| Compound | Symmetry | System | Functional | Remark | Result |
|---|---|---|---|---|---|
| Sn4CrSe8 | R-3m, No. 166 | - | LDA | doubtful: the run may have ended in a false, metastable or unconverged electronic or spin state | near-Fermi-level density of states (DOS, window half-width ≈ 0.4 eV) 0.555 states/eV per atom; maximum atom-resolved spin moment 0.000 μ_B |
| PdY4S2 | Cmcm, No. 63 | neutral V_Pd, 28-atom supercell, referenced to the pure elements | r2SCAN | - | E_form 2.75 eV |